Calculated properties

HfCl4 adsorbed on the bare (110) facet of Mo, adsorbed without dissociation, 0.89/nm²
functional: vdW-DF2
d_min(Hf_ads-Mo_surf): 2.88 Å